First-principles data

Compound  System  Theory  Remark  Thermochemical threshold Eth(0 K) [eV]
dipolar dissociation (DD) channel e + MoO2HCl → Cl⁻ + [MoO2H]⁺ + e (gas phase, rearranged cation)  -  CCSD(T)//ωB97X-D3(BJ)  not checked against measurements; some of this molecule's thresholds have a large triples correction  9.16
gas-phase ion-pair formation e⁻ + AlMe(OH)2 → AlMe(OH)⁺ + OH⁻ + e⁻  -  ωB97M-V//ωB97X-D3(BJ)  not checked against measurements  10.34
gas-phase dissociative electron attachment e⁻ + InCl2(SMe) → InCl2⁻ + SMe  -  B2GP-PLYP-D3(BJ)//ωB97X-D3(BJ)  not checked against measurements  -0.56
gas-phase ion-pair formation e⁻ + AsCl2(OEt) → AsCl(OEt)⁺ + Cl⁻ + e⁻  -  r2SCAN-D4//ωB97X-D3(BJ)  not checked against measurements  7.46
gas-phase dissociative ionization e⁻ + ZnCl(hfac) → ZnCl + hfac⁺ (rearranged) + 2 e⁻  hfac: hexafluoroacetylacetonato  PBE0-D3(BJ)//ωB97X-D3(BJ)  not checked against measurements  14.21
dissociative attachment process e + SiF(NH2) → F + Si(NH2)⁻ in the gas phase  -  r2SCAN-D4//ωB97X-D3(BJ)  not checked against measurements; a ground state's spin is unsure  6.05
the gas-phase dissociative electron attachment e⁻ + TeF3 → TeF2 + F⁻  -  PBE0-D3(BJ)//ωB97X-D3(BJ)  not checked against measurements  0.04
dissociative electron capture by gaseous InOF to give InO + F⁻  -  CCSD(T)//ωB97X-D3(BJ)  not checked against measurements  0.77
gas-phase dissociative ionization e⁻ + Hf(SMe)4 → Hf(SMe)3 + SMe⁺ + 2 e⁻  -  r2SCAN-D4//ωB97X-D3(BJ)  not checked against measurements  12.97
gas-phase electron-impact dissociative ionization ReBr4 + e⁻ → Br⁺ + ReBr3 + 2e⁻  -  PBE0-D3(BJ)//ωB97X-D3(BJ)  not checked against measurements  14.51
gas-phase ion-pair formation e⁻ + Sn(OH)(dmap) → Sn(dmap)⁺ + OH⁻ + e⁻  dmap: 1-dimethylamino-2-propoxo  PBE0-D3(BJ)//ωB97X-D3(BJ)  not checked against measurements  7.79
electron-impact cracking of CHBrI gas to CHI⁺ + Br + 2e⁻  -  B2GP-PLYP-D3(BJ)//ωB97X-D3(BJ)  not checked against measurements  11.56
gas-phase dissociative attachment (e + GeH(OH) → OH⁻ + GeH)  -  ωB97M-V//ωB97X-D3(BJ)  not checked against measurements  2.54
the gas-phase dissociative electron attachment e⁻ + MoCl3Br2 → MoCl2Br2 + Cl⁻  -  ωB97M-V//ωB97X-D3(BJ)  not checked against measurements  -1.91
gas-phase ion-pair formation e⁻ + Me-amd → CH3NC(CH3)N⁺ (rearranged) + CH3⁻ + e⁻  parent molecule: the neutral radical of the N,N'-dimethylacetamidinato ligand  B2GP-PLYP-D3(BJ)//ωB97X-D3(BJ)  not checked against measurements  9.65
gas-phase dissociative ionization e⁻ + GaMe3(NMe3) → GaMe2(NMe3) + CH3⁺ + 2 e⁻  -  ωB97M-V//ωB97X-D3(BJ)  not checked against measurements  13.12
the gas-phase dissociative ionization e⁻ + GeH2FCl → GeH2F + Cl⁺ + 2 e⁻  -  ωB97M-V//ωB97X-D3(BJ)  not checked against measurements  17.16
gas-phase dissociative ionization e⁻ + TiCpH → TiCp⁺ + H + 2 e⁻  -  ωB97M-V//ωB97X-D3(BJ)  not checked against measurements  8.67
dissociative attachment process e + IrCl3 → Cl + IrCl2⁻ in the gas phase  -  B2GP-PLYP-D3(BJ)//ωB97X-D3(BJ)  not checked against measurements  -0.57
gas-phase ion-pair formation e⁻ + AlMe2(NCO) → AlMe(NCO)⁺ + CH3⁻ + e⁻  -  PBE0-D3(BJ)//ωB97X-D3(BJ)  not checked against measurements  10.41
polar dissociation of an isolated PClBr2 molecule to PBr2⁺ and Cl⁻ by electron impact  -  ωB97M-V//ωB97X-D3(BJ)  not checked against measurements  8.04
dissociative electron capture by gaseous SnH(NH2) to give Sn(NH2) + H⁻  -  PBE0-D3(BJ)//ωB97X-D3(BJ)  not checked against measurements  2.02
gas-phase ion-pair formation e⁻ + GeEtCl → GeEt⁺ + Cl⁻ + e⁻  -  CCSD(T)//ωB97X-D3(BJ)  not checked against measurements  7.48
gas-phase dissociative electron attachment e⁻ + GeMe(vinyl) → GeMe + C2H3⁻  -  PBE0-D3(BJ)//ωB97X-D3(BJ)  not checked against measurements  2.60
gas-phase electron-impact dissociative ionization TiHCl + e⁻ → Cl⁺ + TiH + 2e⁻  -  PBE0-D3(BJ)//ωB97X-D3(BJ)  not checked against measurements  17.76
gas-phase ion-pair formation e⁻ + HNEtMe → NEtMe⁺ (rearranged) + H⁻ + e⁻  parent molecule: ethylmethylamine  CCSD(T)//ωB97X-D3(BJ)  not checked against measurements  8.45
dissociative electron capture by gaseous WClBr to give WCl + Br⁻  -  PBE0-D3(BJ)//ωB97X-D3(BJ)  not checked against measurements; a ground state's spin is unsure  0.63
gas-phase dissociative ionization e⁻ + GaMe(AsH3) → Ga(AsH3)⁺ + CH3 + 2 e⁻  -  r2SCAN-D4//ωB97X-D3(BJ)  not checked against measurements  7.93
the gas-phase dissociative ionization e⁻ + AlCp → Al + Cp⁺ + 2 e⁻  -  ωB97M-V//ωB97X-D3(BJ)  not checked against measurements  12.42
electron-impact cracking of WCl(OH) gas to W(OH)⁺ + Cl + 2e⁻  -  CCSD(T)//ωB97X-D3(BJ)  not checked against measurements; a ground state's spin is unsure  12.20
the gas-phase ion-pair formation e⁻ + MoCp2(OH)2 → MoCp2(OH)⁺ + OH⁻ + e⁻  -  B2GP-PLYP-D3(BJ)//ωB97X-D3(BJ)  not checked against measurements  6.78
gas-phase ion-pair formation e⁻ + MoMeF4 → MoMeF3⁺ + F⁻ + e⁻  -  PBE0-D3(BJ)//ωB97X-D3(BJ)  not checked against measurements  9.52